DFT results

initially unpassivated molybdenum (110) surface with chlorine adsorbed to an areal density of 1.2 atoms/nm², in-plane supercell area: 0.84 nm2 / r2SCAN+rVV10 (remark: from a provisional projection) / mean Cl-Mo ICOHP (added Cl bonded to 3 Mo): -2.06 eV / mean Cl-Mo bond order ICOBI (added Cl bonded to 3 Mo): 0.30